First-principles data

With transition-state theory on rev-vdW-DF2//r²SCAN+rVV10, we obtain for the reaction Ru(EtCp)2 → Ru(EtCp)* + EtCp* (Ru(EtCp)2 = bis(ethylcyclopentadienyl)ruthenium) on (2×1) oxygen-covered W(110) surface (½ ML in threefold sites) (1.13 nm² cell, gas at 10 Pa) (remark: this method missed its lab check on sticking probabilities; the saddle covers only part of the step; with estimated vibrations) a log10 of the net rate per site in s⁻¹, ignoring competing reactions (150 °C) of -6.1, a log10 of the net rate per site in s⁻¹, ignoring competing reactions (250 °C) of -5.1, a log10 of the net rate per site in s⁻¹, ignoring competing reactions (350 °C) of -4.4 and a log10 of the net rate per site in s⁻¹, ignoring competing reactions (450 °C) of -4.0.
With transition-state theory on rev-vdW-DF2//r²SCAN+rVV10, we obtain for the reaction Hf(NEtMe)4 → HfC12H32N4(H)* (in which the surface's O-H bond parts, with what it took from the surface in brackets; Hf(NEtMe)4 = tetrakis(ethylmethylamido)hafnium) at a full inhibitor layer of butylphosphonic acid (bound by BuPO3H2 + OH* → PC4H10O3* + H2O; 3.3 per nm²) on a-HfO2 (6.7 OH/nm²) (1.19 nm² cell, gas at 10 Pa) (remark: not checked against measurements; an unconfirmed saddle; one patch of a glass that a learned potential made; the product can fall back, so it assumes a further step that takes 1 s; with estimated vibrations) a log10 of the net rate per site in s⁻¹, ignoring competing reactions (150 °C) of -21.2, a log10 of the net rate per site in s⁻¹, ignoring competing reactions (250 °C) of -20.6 and a log10 of the net rate per site in s⁻¹, ignoring competing reactions (350 °C) of -20.2.
Calculations on the reaction [C3H5O]* + Ru(tmm)(CO)3 → [C3H5O]Ru(tmm)(CO)2* + CO (Ru(tmm)(CO)3 = tricarbonyl(trimethylenemethane)ruthenium) at a full inhibitor layer of acetone (bound by acetone → C3H5O* + ½ H2; 3.4 per nm²) on bare TiN(100) surface (1.78 nm² cell, gas at 10 Pa) with transition-state theory on r²SCAN+rVV10 (remark: not checked against measurements; a higher saddle may lie on the way; from a constrained structure, not a true saddle; its electronic state is in doubt; the constraint may raise the top; the true top may be higher; with estimated vibrations) yield a log10 of the net rate per site in s⁻¹, ignoring competing reactions (150 °C) of -28.8, a log10 of the net rate per site in s⁻¹, ignoring competing reactions (250 °C) of -23.7 and a log10 of the net rate per site in s⁻¹, ignoring competing reactions (350 °C) of -20.3.
With ωB97M-V//r²SCAN+rVV10, we obtain for Co(CO)3(NO) adsorbed on a-SiO2 (4.1 OH/nm²) (1.45 nm² cell) (remark: not checked against measurements; its electronic state is in doubt; one patch of a glass that a learned potential made; the slab has a lower form) a molecular adsorption energy (negative if bound) of -0.69 eV.